Calculated properties

formula; space group; method; shear modulus [GPa]; Young's modulus [GPa]; Poisson ratio; density [g/cm³]; hydrostatic bulk modulus [GPa]; universal anisotropy index
LaIr3Ga2; P6/mmm; r2SCAN meta-GGA; 91.0; 234; 0.29; 13.4; 182; 0.07